Calculated properties

| Crystal | Space group | System | Method | Remark | Result | experiment |
|---|---|---|---|---|---|---|
| Ge2SbAsTe5 | P3m1 | neutral Te vacancy (next to 3 Sb), 36-atom cell | rev-vdW-DF2 | - | mean outward relaxation of the nearest neighbours around the defect -0.166 angstrom; maximum atomic displacement in the host lattice 0.186 angstrom | - |
| zinc-blende InP | F-43m | As substituting for P, 1 in 16 | revTPSS | - | computed largest gap near E_F 0.523 eV; computed energy gap between occupied and unoccupied states 0.523 eV | undoped InP (zinc blende, F-43m): band gap = 1.34 eV (300 K) |
| Ga₂In₃P₂As₃ | R3m, no. 160 | - | PBEsol | without LO-TO splitting | highest phonon wavenumber at q = 0 (without LO–TO splitting) 349 cm⁻¹ | - |
| WTaO₄(010) surface | Cmmm, no. 65 | 7.1-Å-thick slab | LDA | - | N(E) within ~0.2 eV of E_F 0.457 states/eV per atom | - |
| SnPb₄Se₅ | C2/m, no. 12 | neutral lead vacancy (site 2 of 2), supercell of 30 atoms | PBEsol | doubtful: the moment doesn't fit the electron count, so bands are partly filled on this k-mesh | total spin magnetic moment of the cell 0.723 μB; largest local spin magnetic moment μ_spin 0.055 μB | - |
| delta-Al₃Ni₂ | - | - | PBE | - | computed band gap 0.0 eV | - |
| MoZr₃C₄ | R3̄m, no. 166 | neutral molybdenum-on-zirconium antisite (site 1 of 2), 32-atom cell, chemical potentials of the pure elements | r2SCAN | - | defect formation enthalpy ΔH_f 2.1 eV | - |
| Ga₂AlInO₆ | Cm, no. 8 | - | PBEsol | - | cell parameter a 11.45 angstrom; unit-cell edge length b 3.061 angstrom; c-axis length 6.375 angstrom | - |